First-principles data

Crystal, Case, Method, Remark, Stretched Ru-O bond length in the TS geometry (bond breaking) [Å], Oxygen-hydrogen distance in the activated complex (bond being formed) [Å], "abs(ν_imag) at the TS, rigid slab [cm^-1]", Zero-point energy contribution to the forward activation barrier [eV]
Langmuir–Hinshelwood step Ru(acac)3* + H* → Ru(acac)2* + Hacac* over Ru(10-11), "Hacac: acetylacetone (enol), acac: acetylacetonate", rev-vdW-DF2, "close to its periodic image, so may depend on the cell's size; the saddle is only one stage's, and another may be higher; the barrier may be far too high, as the path may not begin at the reactant's lowest pose; DFT didn't follow the whole path", 2.03, 1.39, 1206, 0.01